r²SCAN gives the (110) surface of SrCaGe (space group F-43m) (7.8 Å film) a valence band maximum below the vacuum level of 3.18 eV.
BEEF-vdW predicts that a two-dimensional crystal of RhPoBr (space group C2/m, No. 12) (3 ML) has a valence band maximum below the vacuum level of 5.22 eV.
PBEsol predicts that the (100) surface of matlockite-type BaFCl (space group P4/nmm) (8.7 Å film) has a valence band maximum below the vacuum level of 6.36 eV.
PBEsol+D3(BJ) predicts that a two-dimensional crystal of calcium iodide (space group R-3m, No. 166) (2 ML) has a valence band maximum below the vacuum level of 6.72 eV.
HSE12 gives a slab cut parallel to the (100) plane of NiRb2H4 (thickness: approx. 9 Å, indexing: ordered cell) a valence band maximum below the vacuum level of 4.90 eV.
rVV10 gives a two-dimensional crystal of Ga3TeSeS (space group Cm, No. 8) (2 ML) (remark: doubtful) a valence band maximum below the vacuum level of 5.11 eV.
LDA predicts that the (100) surface of MgHg2Te3 (space group Cmc21) (13.7 Å film) has a valence band maximum below the vacuum level of 5.49 eV.
HSE12s gives the (010) surface of CsNa2F3 (space group Immm) (9.1 Å film) a valence band maximum below the vacuum level of 7.94 eV.
PBEsol predicts that the (1 0 0) facet of BTO (space group C2/m, No. 12) (t_film = 12.9 Å) has a valence band maximum below the vacuum level of 5.09 eV.
optB88-vdW gives a (11-20) film of Y2CF2 (about 7 Å thick (on the ordered crystal's own axes), with Bi for the outermost Y) a valence band maximum below the vacuum level of 3.74 eV.
PBEsol predicts that the (11-20) facet of Pb2HgSr4 (space group R-3m, No. 166) (t_film = 8.5 Å) has a valence band maximum below the vacuum level of 3.10 eV.
r²SCAN gives the (11-20) facet of La2UO6 (space group P-3m1, No. 164) (t_film = 7.8 Å) a valence band maximum below the vacuum level of 4.92 eV.